GeSi2 (space group I-4m2, #119), -1% (001) biaxial strain | MACE-MPA-0 (machine-learned potential) | volume: 21.1 Å³/atom
magnesium silicon nitride (space group P3m1, #156) | hybrid DFT (HSE06) | calculated band gap: 2.87 eV; vs lab value: MgSiN2 (Pna21): band gap = 5.6 eV (X-ray emission and absorption)
sodium silver indium sulfide (NaAgIn2S4) (space group C2/m, #12), P = 1 GPa | PET-OMat-S (machine-learned potential) | volume: 20.9 Å³/atom
barium zirconium titanium oxide (Ba3ZrTi2O9) (space group Amm2, #38) | DFT-PBE | longest distance from Ba to its first shell of neighbours: 3.174 Å